Computed values

Task: estimate the HSE06 result for GaV4C2P in P-6m2, No. 187.
Answer: volume 11.2 Å3/atom

Q: What does LDA give for Pb2GeSe2Te in P3m1 (on the lattice of Pb2SnSe2Te) (remark: without LO-TO splitting)?
A: The highest-frequency Γ mode without LO–TO splitting is 160 cm-1.

Task: estimate the LDA result for Ag2HgGeS2Te2 in Fmm2.
Answer: mean density of states in a window of roughly ±0.2 eV centred on E_F 0.090 states/eV per atom

Q: What does LDA (VWN) give for palladium nickel germanide (PdNiGe) in P4/nmm, No. 129 (+1.5% strain applied along the [110] axis)?
A: The mean density of states in a window of roughly ±0.2 eV centred on E_F is 0.174 states/eV per atom.